First-principles data

| Compound | Space group | Theory | Volume [Å³/atom] |
|---|---|---|---|
| V2FeS4 | C2/m | GGA-PBEsol | 13.7 |
| V3GaC | Cmcm | MACE-MPA-0 (machine-learned potential) | 11.9 |